{"compound": "orthorhombic TaMnB3", "space_group": "Cmcm", "method": "r2SCAN+SOC", "orbital moment of Ta for c-axis magnetisation [Bohr magnetons]": -0.009, "orbital moment of Mn for c-axis magnetisation [Bohr magnetons]": 0.034}
{"compound": "MnIrP", "space_group": "Pnma", "method": "r2SCAN meta-GGA", "quadrupole asymmetry parameter for manganese": 0.11, "zz component of the Ir electric-field-gradient tensor in its principal axis system [×10²¹ V/m²]": -8.43, "quadrupole asymmetry parameter for iridium": 0.14}
{"compound": "cubic CrCo", "space_group": "Pm-3m", "method": "r2SCAN meta-GGA", "net spin moment [μ_B/atom]": 1.5}
{"compound": "rhombohedral Y2MgCo9", "space_group": "R3m", "method": "r2SCAN meta-GGA", "density of electronic states at ε_F [per eV per atom]": 0.66}
{"compound": "orthorhombic GeSbS", "space_group": "Pnna", "method": "HSE06+SOC", "undoped electrical conductivity over relaxation time at 900 K [×10¹⁸ per Ω m s]": 5.7e-05}
{"compound": "orthorhombic Sc8IrIn2", "space_group": "Immm", "method": "r2SCAN meta-GGA", "zz component of the Ir electric-field-gradient tensor in its principal axis system [×10²¹ V/m²]": -25.0, "quadrupole asymmetry parameter for iridium": 0.72, "absolute value of the nuclear quadrupole coupling constant of iridium [MHz]": 494, "maximum iridium nuclear quadrupole resonance (NQR) frequency [MHz]": 267}
{"compound": "Al2CTe", "space_group": "I-42d", "method": "r2SCAN meta-GGA", "Fröhlich coupling constant α for holes": 0.803, "polaron binding energy for holes [meV]": 49}
{"compound": "rhombohedral NaSr3OsO6", "space_group": "R-3c", "system": "189Os Mössbauer spectrum", "method": "r2SCAN meta-GGA", "signed quadrupole coupling constant (QCC) of Os [mm/s]": -0.40, "zz component of the Os electric-field-gradient tensor in its principal axis system [×10²¹ V/m²]": -0.56, "quadrupole asymmetry parameter for osmium": 0.00}
{"compound": "monoclinic Cu5Au", "space_group": "Cm", "method": "r2SCAN meta-GGA", "zz component of the Au electric-field-gradient tensor in its principal axis system [×10²¹ V/m²]": -9.22, "quadrupole asymmetry parameter for gold": 0.44, "absolute value of the nuclear quadrupole coupling constant of gold [MHz]": 122, "maximum gold nuclear quadrupole resonance (NQR) frequency [MHz]": 62.9}
{"compound": "monoclinic La4CoPt", "space_group": "C2/c", "method": "r2SCAN meta-GGA", "zz component of the Pt electric-field-gradient tensor in its principal axis system [×10²¹ V/m²]": 4.25, "quadrupole asymmetry parameter for platinum": 0.08}
{"compound": "monoclinic AgRu(SO4)2", "space_group": "C2/m", "system": "at 300 K", "method": "r2SCAN meta-GGA", "median lifetime of the phonons responsible for heat conduction along the hardest heat-flow direction [ps]": 2.1}
{"compound": "hexagonal Hf3Zr3MnSn2", "space_group": "P-62m", "method": "r2SCAN meta-GGA", "universal elastic anisotropy index": 0.85}
{"compound": "trigonal Bi4As2S3", "space_group": "P-3m1", "method": "r2SCAN+SOC", "remark": "The undoped crystal's own electrons and holes change the coefficient by 10 μV/K or more up to 10¹⁹ per cm³ at 300 K, up to 10²⁰ at 600 K and up to 10²⁰ at 900 K, and the second set's often at heavier doping and lower temperature too. Those values hang on the gap, and on giving electrons and holes the same relaxation time. r2SCAN usually makes a gap too narrow. HSE06 gives these bands a gap of 0.10 eV", "intrinsic thermopower at 600 K [uV/K]": 45, "intrinsic thermopower at 900 K [uV/K]": 28}
{"compound": "Ca2BiF", "space_group": "P21/c", "system": "F vacancy", "method": "HSE06 hybrid DFT", "E(+/0) - E_VBM [eV]": 0.61, "E_CBM - E(+/0) [eV]": 0.95}
{"compound": "tetragonal MnRh4CuAl2", "space_group": "P4/mmm", "method": "r2SCAN+SOC", "magnetocrystalline anisotropy constant [MJ/m³]": 0.16, "E_MAE [meV per magnetic atom]": 0.11}
{"compound": "ZnGeP2 (101) grown on CuAlSe2 (101), lattice match 2", "method": "r2SCAN+rVV10 with dielectric-dependent hybrid r2SCAN band edges", "remark": "this method missed its lab check", "valence band offset (ZnGeP2 relative to CuAlSe2) [eV]": 0.42, "conduction band offset (ZnGeP2 relative to CuAlSe2) [eV]": -0.26}
{"compound": "oxammite ((NH4)2C2O4·H2O)", "method": "r2SCAN+rVV10", "rms atomic displacement of carbon per Cartesian direction at 0 K [Å]": 0.061, "rms atomic displacement of hydrogen per Cartesian direction at 0 K [Å]": 0.137, "rms atomic displacement of oxygen per Cartesian direction at 0 K [Å]": 0.075, "rms atomic displacement of nitrogen per Cartesian direction at 0 K [Å]": 0.074}
{"compound": "monoclinic BaW2TeO9", "space_group": "P2_1", "system": "point defect K_Ba, in the growth that favours it most", "method": "r2SCAN with HSE06 band edges", "defect formation enthalpy with the Fermi energy at midgap [eV]": 0.62}
{"compound": "tetragonal SrAu2InGa", "space_group": "I-4m2", "system": "197Au Mössbauer spectrum", "method": "r2SCAN meta-GGA", "gold quadrupole splitting Δ [mm/s]": -1.09, "zz component of the Au electric-field-gradient tensor in its principal axis system [×10²¹ V/m²]": -10.3, "quadrupole asymmetry parameter for gold": 0.09}
{"compound": "cubic Pr3Ir4Ge13", "space_group": "Pm-3n", "method": "r2SCAN meta-GGA", "zz component of the Ir electric-field-gradient tensor in its principal axis system [×10²¹ V/m²]": 9.52, "quadrupole asymmetry parameter for iridium": 0.00, "absolute value of the nuclear quadrupole coupling constant of iridium [MHz]": 188, "maximum iridium nuclear quadrupole resonance (NQR) frequency [MHz]": 93.9}
{"compound": "monoclinic PuBr2Cl3", "space_group": "Cm", "method": "r2SCAN+rVV10", "net spin moment [μ_B/atom]": 0.0}
{"compound": "cubic Sc2Ir2O7", "space_group": "Fd-3m", "method": "r2SCAN meta-GGA", "zz component of the Ir electric-field-gradient tensor in its principal axis system [×10²¹ V/m²]": -6.51, "quadrupole asymmetry parameter for iridium": 0.00}
{"compound": "rhombohedral Cd5TeS4", "space_group": "R3m", "method": "r2SCAN+rVV10", "rms displacement of Cd along c at 298 K [Å]": 0.147, "rms displacement of Cd perpendicular to c at 298 K [Å]": 0.149, "rms displacement of Te along c at 298 K [Å]": 0.140, "rms displacement of Te perpendicular to c at 298 K [Å]": 0.164, "rms displacement of S along c at 298 K [Å]": 0.130, "rms displacement of S perpendicular to c at 298 K [Å]": 0.125}
{"compound": "Zr4V3Mn5", "space_group": "Amm2", "method": "r2SCAN meta-GGA", "elastic modulus c13 [GPa]": 42.0, "elastic modulus c23 [GPa]": 35.8}
{"compound": "Ni5Pt2Cu", "space_group": "I4/mmm", "method": "r2SCAN+SOC", "magnetocrystalline anisotropy constant [MJ/m³]": -0.85, "E_MAE [meV per magnetic atom]": -0.10}
{"compound": "rhombohedral CsF3 (cesium trifluoride)", "space_group": "R-3m", "method": "r2SCAN shifted to the HSE06 gap", "reciprocal dispersive power": 14}
{"compound": "hexagonal AgCuGa2O4", "space_group": "P-6m2", "method": "GW (G0W0@r2SCAN)", "calculated minimum direct band gap [eV]": 2.83, "calculated band gap including spin-orbit coupling [eV]": 1.63, "calculated direct band gap with SOC [eV]": 2.78}
{"compound": "bilayer with PbBi2Te4 on top of HfS3", "method": "r2SCAN+rVV10", "interface dipole potential step [eV]": 0.031}
{"compound": "monoclinic BaSr3Zn", "space_group": "C2/m", "method": "r2SCAN meta-GGA", "zz component of the Ba electric-field-gradient tensor in its principal axis system [×10²¹ V/m²]": -4.85, "quadrupole asymmetry parameter for barium": 0.54, "absolute value of the nuclear quadrupole coupling constant of barium [MHz]": 27.7, "maximum barium nuclear quadrupole resonance (NQR) frequency [MHz]": 14.5, "zz component of the Zn electric-field-gradient tensor in its principal axis system [×10²¹ V/m²]": 2.60, "quadrupole asymmetry parameter for zinc": 0.55}
{"compound": "orthorhombic La3Au2Si3", "space_group": "Cmcm", "system": "197Au Mössbauer spectrum", "method": "r2SCAN meta-GGA", "gold quadrupole splitting Δ [mm/s]": 3.99, "zz component of the Au electric-field-gradient tensor in its principal axis system [×10²¹ V/m²]": 37.5, "quadrupole asymmetry parameter for gold": 0.16}
{"compound": "HfMnAl5", "space_group": "P4/mmm", "method": "r2SCAN+SOC", "orbital moment of Mn for c-axis magnetisation [Bohr magnetons]": 0.029, "m_orb(Mn) for M ∥ a [Bohr magnetons]": 0.047}
{"compound": "triclinic Ba2B10O17", "space_group": "P-1", "system": "electrons", "method": "HSE06+SOC", "thermopower S with 1e+21 carriers/cm³ at 300 K [uV/K]": -59}